First-principles data

According to DFT-HSE06, oxygen vacancy in amorphous indium–gallium oxide (In:Ga atomic ratio 2:1) (29 sampled sites that can trap electrons, Fermi level at the conduction band minimum) (remark: a learned potential made the glass; not checked against measurements) has a fraction of sites with stable charge state +2 of 90 %, a fraction of sites with stable charge state 0 of 7 % and a fraction of sites with stable charge state +1 of 3 %.